Simulation summary

formula  symmetry  theory  remark  result
La2Si3O9  P63/m  DFT (r2SCAN)  without LO-TO splitting  highest-frequency Γ mode without LO–TO splitting 1079 cm^-1
Cd2Ta2O7  Fd-3m  hybrid DFT (HSE06)  -  ε∞ 4.73; real part of the refractive index 2.17; birefringence magnitude 0.000; normal-incidence reflectance below the band gap 0.137; electronic polarizability volume 18.5 Å³ per formula unit